Computed values

| Compound | System | Functional | Nearest-neighbor C-Cu distance (shortest) [angstrom] | Carbon solute charge by Bader partitioning [e] | Extra boundary-normal displacement of the grains compared with the clean boundary (positive = expansion) [angstrom] |
|---|---|---|---|---|---|
| carbon at a Σ7 (321)[-111] symmetrical tilt grain boundary in face-centered cubic copper | interstitial segregant, 4.18 atoms/nm² of boundary | r²SCAN | 2.01 | -1.02 | 0.07 |